Within DFT-PBEsol, B substituting for S in SrSO3 (P21/m) (1 in 6) is found to have a calculated largest spacing between adjacent energy levels near the Fermi level of 4.562 eV and a calculated E<sub>gap</sub> (HOMO-LUMO) of 0.000 eV.